[scalar-relativistic r²SCAN] an isolated pair of neutral Co and Zn atoms, lowest electronic state found: HOMO level at 2 Å separation = -4.33 eV, HOMO level at 2.2 Å separation = -4.17 eV
[B2GP-PLYP-D3(BJ)//ωB97X-D3(BJ)] the gas-phase dissociative ionization e⁻ + SnMeF → SnMe⁺ + F + 2 e⁻ (remark: not checked against measurements): thermochemical threshold at 0 K = 11.78 eV
[rev-vdW-DF2] AlMe2(OiPr) adsorbed on bare cubic TaN(100), distorted, not dissociated, surface concentration 0.65E14 cm-2 (remark: the thin slab distorts; the surface is metastable, as it has a lower form): length of the shortest adsorbate-to-surface O-Ta bond = 2.15 Å
[r²SCAN+rVV10] clean Ru(0001) surface after uptake of 4.0 Cl atoms/nm², surface unit cell of 0.76 nm² (remark: this method missed its lab check on level shifts): work function = 4.98 eV, work function change relative to the unmodified surface = -0.10 eV
[DFT (PBEsol)] (Lu + Ta)-doped rutile TiO2 (8-f.u. cell, Ti sites substituted with 1 Lu and 1 Ta), minimum-energy configuration among those examined, no residual stress, sp. gr. Cm, rutile parent-cell axes (a ≤ b) (remark: the same calculation in r2SCAN+rVV10 missed its lab check; the cell is polar, so this may be a frozen ferroelectric's response; its symmetry isn't settled; undoped rutile TiO2 comes out much too soft): soft-mode frequency ωs in the a direction = 13 cm-1, b-axis soft-mode frequency = 13 cm-1, soft-mode frequency ωs in the c direction = 82 cm-1, a-axis soft-mode contribution normalized to the a-axis ionic dielectric constant = 0.89, soft-mode fraction of the ionic dielectric tensor component ε_ion,bb = 0.89, soft-mode fraction of the ionic dielectric constant along c = 0.46
[ωB97M-V//ωB97X-D3(BJ)] the gas-phase dissociation BFBr2 → BFBr + Br (remark: not checked against measurements): bond dissociation energy at 0 K = 4.32 eV
[PBE0-D3(BJ)/SMD//B3LYP-D4 with no outer waters] aqueous complex formation ([Zn(H2O)6]^2+ + C4H4O4^2- = [Zn(C4H4O4)(H2O)5] + H2O), ligand, in any protonation state: succinate (remark: the same calculation in ωB97M-V/SMD missed its lab check; the method's mean absolute error on like measurements is 8.8 log units): log10 of the association constant at 25 °C = 11.6
[r²SCAN+rVV10] amorphous-phase AlOF, reaction Al* + TMEDA(g) → Al(TMEDA)* (TMEDA = tetramethylethylenediamine) at a top Al atom (originally bonded to 4 F and 2 O), restructured surface, 1.39 nm² supercell (remark: not checked against measurements; a state may be metastable; one site of one small amorphous model): reaction energy of the ligand's uptake = -1.65 eV